When orthorhombic ordered In0.8Ga0.2Sb [No. 44] is calculated with sX-LDA (remark: doubtful: the gap is so narrow that the bands may be crossed or inverted), the calculated Eg is 0.02 eV. In the lab, In0.8Ga0.2Sb (alloy, F-43m) shows a band gap of 0.23 eV (polycrystal, 300 K, electrical and optical).